First-principles data

Within r2SCAN+D3(BJ), thiourea (CH4N2S) phase VI in Pnma is found to have a longest distance from N to its first shell of neighbours of 1.018 Å. Within GW (G0W0@r2SCAN), Ca2ScO3F in P4/nmm (on the lattice of Sr2ScO3F) is found to have a calculated smallest direct gap of 4.941 eV. Ni<sub>3</sub>Co<sub>2</sub> in Cmmm (constrained to the Rh<sub>3</sub>Co<sub>2</sub> lattice) was studied in GGA-PBEsol, where its magnetic moment equals 1.13 μB per atom. orthorhombic perovskite YGaO<sub>3</sub> was studied in MACE-MPA-0+D3(BJ) (machine-learned potential), where its shear modulus (Hill average) equals 86.34 GPa, its Young's modulus (Hill average) equals 224.7 GPa, its Poisson's ratio (Hill average) equals 0.301, its longitudinal speed of sound in a polycrystal equals 7.028 km/s, its transverse speed of sound in a polycrystal equals 3.749 km/s and its elastic Debye temperature equals 557.8 K. Within r2SCAN meta-GGA, TaRu<sub>7</sub> in Fm-3m is found to have a density of 13.09 g/cm³, a mean distance to the nearest neighbour of 2.711 Å, a lattice constant a of 7.668 Å and a mean distance from the Ru site to its 12 nearest neighbours of 2.711 Å. AuAlSe<sub>2</sub> in I-42d was studied in DFT-LDA, where its formation energy equals -0.45 eV per atom. Within HISS, HfZrV<sub>6</sub>Ge<sub>4</sub> in Amm2 (under biaxial strain of +1.2% in the (001) plane) is found to have a calculated band gap of 0.00 eV. Within r2SCAN+D3(BJ), Fe<sub>8</sub>S<sub>4</sub>TeSe<sub>3</sub> in I4mm is found to have a calculated band gap of 0.00 eV. Ag<sub>3</sub>CuTl<sub>4</sub>Te<sub>8</sub> in P-4 was studied in PET-OMat-S+D3(BJ) (machine-learned potential), where its lowest optical phonon at the zone centre (negative if imaginary) equals 21.25 cm⁻¹. Within HSE06 hybrid DFT, SrAg<sub>2</sub>Te<sub>2</sub> in I4/mmm is found to have a calculated smallest direct gap of 1.317 eV, a shear modulus (Hill average) of 12.31 GPa, a Young's modulus (Hill average) of 33.74 GPa, an energy relative to the P-3m1 structure of 78.87 meV/atom, a Poisson's ratio (Hill average) of 0.370 and a longitudinal speed of sound in a polycrystal of 3.004 km/s. ordered Sn<sub>2.5</sub>Si<sub>1.5</sub>C in Imm2 was studied in GGA-PBEsol, where its density of states within about 0.2 eV of the Fermi level equals 0.212 states/eV per atom. Within r2SCAN meta-GGA, ordered Ru<sub>3</sub>Al<sub>2.5</sub>Ga<sub>1.5</sub> in Pm (constrained to the Co<sub>6</sub>Al<sub>5</sub>Ga<sub>3</sub> lattice) is found to have a mean distance to the nearest neighbour of 2.373 Å and a mean distance from the Ru site to its first shell of neighbours of 2.572 Å. Within RPA@r2SCAN, CO<sub>2</sub> in P4<sub>2</sub>/mnm is found to have a formation energy of -1.38 eV per atom. Ag<sub>5</sub>Si in Amm2 (+1% uniaxial deformation along [100]) was studied in r2SCAN meta-GGA, where its density of states within about 0.2 eV of the Fermi level equals 0.294 states/eV per atom, its energy relative to the unstrained cell equals 0.365 meV/atom and its uniaxial stress, positive in tension equals 0.762 GPa. In<sub>2</sub>Pb<sub>5</sub> in R-3m was studied in PET-OMAD-S (machine-learned potential), where its volume equals 29.0 Å³ per atom. Bi2O3 in P-421c (+0.5% uniaxial strain along [110]) was studied in MACE-MPA-0+D3(BJ) (machine-learned potential), where its energy relative to the unstrained cell equals 0.088 meV/atom and its uniaxial stress, positive in tension equals 0.319 GPa. Within r2SCAN meta-GGA, Pb<sub>2</sub>LaTaO<sub>6</sub> in R-3 is found to have a volume of 15.6 Å³ per atom. AsNO in I212121 was studied in GGA-PBEsol, where its volume equals 14.9 Å³ per atom. Hf<sub>2</sub>SnGeO<sub>8</sub> in Cmmm was studied in MACE-MPA-0 (machine-learned potential), where its shear modulus (Hill average) equals 97.91 GPa, its Young's modulus (Hill average) equals 250.3 GPa, its Poisson's ratio (Hill average) equals 0.278, its longitudinal speed of sound in a polycrystal equals 6.371 km/s, its transverse speed of sound in a polycrystal equals 3.532 km/s and its elastic Debye temperature equals 512.7 K. D019 Fe<sub>3</sub>Ga (under biaxial strain of +3% in the (0001) plane) was studied in WC, where its magnetic moment equals 1.58 μB per atom. Within r2SCAN meta-GGA, KRbNaHoF<sub>6</sub> in F-43m is found to have a magnetic moment of 0.40 μB per atom. Within HSE12s+SOC, V<sub>5</sub>W<sub>2</sub> in R-3m is found to have a calculated band gap of 0.00 eV. Mn<sub>5</sub>Co in P-62m was studied in MS-B86bl, where its formation energy equals 0.20 eV per atom. Within GGA-PBEsol, Zr<sub>4</sub>Ni<sub>5</sub>Pt<sub>3</sub>Sn<sub>4</sub> in P-43m is found to have a density of states within about 0.4 eV of the Fermi level of 0.591 states/eV per atom. Ta<sub>2</sub>TiSiC<sub>4</sub> in P3m1 (ordered P3m1 structure with 20% unlike-atom pairs) was studied in HSE06 hybrid DFT (remark: doubtful: it includes the strain energy of another functional's geometry), where its energy relative to the P3m1 order with 40% unlike pairs equals -14.56 meV/atom. Within r2SCAN meta-GGA, Sb in P4/mmm (remark: doubtful) is found to have a refractive index at 589 nm of 0.597. As measured, Sb (R-3m) has a refractive index of 3 (at 589 nm). Ba2PbTe3 in P-3m1 (-1% biaxial strain in the (0001) plane) was studied in HSE06 hybrid DFT, where its electron effective mass equals 0.27 electron masses. Within CAM-B3LYP, GeAsSe in Pnna (under biaxial strain of +1.5% in the (001) plane) is found to have a calculated smallest direct gap of 5.064 eV. K<sub>7</sub>Au<sub>5</sub>Sb<sub>4</sub>O<sub>16</sub> in P2 was studied in OFR2 (remark: doubtful: it includes the strain energy of another functional's geometry), where its formation energy equals -1.22 eV per atom. Mo3Rh4Co in Cmm2 was studied in OFR2, where its volume equals 13.9 Å³ per atom. Cu<sub>6</sub>SnO<sub>8</sub> in Fm-3m (under 1.5 GPa pressure) was studied in MGGAC, where its density of states within about 0.4 eV of the Fermi level equals 0.433 states/eV per atom. Pt<sub>8</sub>Ni in I4/mmm was studied in EAM (force field), where its lowest optical phonon at the zone centre (negative if imaginary) equals 80.98 cm⁻¹.